Task: estimate the DFT-r2SCAN result for Y6Ge2TeS3 [C2/m].
Answer: resistivity times mean free path along worst axis 39.1 ×10⁻¹⁶ Ω m²

Q: What does DFT-r2SCAN give for TaMo6 [R-3]?
A: The resistivity times mean free path along worst axis is 8.46 ×10⁻¹⁶ Ω m².

Q: What does DFT-r2SCAN give for Fe3PdPt6 [P21/m]?
A: The resistivity times mean free path along worst axis is 19.1 ×10⁻¹⁶ Ω m² and the spin polarisation of current is 54 %.

Task: estimate the DFT-r2SCAN result for BaLa4Au5 [P4/mmm].
Answer: resistivity times mean free path along worst axis 24.0 ×10⁻¹⁶ Ω m²